Cd7S2Se5 (Immm), Immm order with 29% unlike pairs by DFT-PBE -> energy relative to the Immm order with 48% unlike pairs -0.217 meV/atom